Simulation summary

- Co4GeSi3 [R3], biaxial ε∥ = -1%, (0001) plane: r²SCAN (0001) out-of-plane strain 0.797 %
- Co6Cu [R-3m], +1% biaxial strain in the (0001) plane: PBEsol (0001) out-of-plane strain -0.553 %
- Pt5Ba [P6/mmm], biaxial ε∥ = -1%, (0001) plane: r²SCAN (0001) out-of-plane strain 0.822 %
- SnSiGe2 [P31m], biaxial ε∥ = -3%, (0001) plane: PBEsol (0001) out-of-plane strain 1.326 %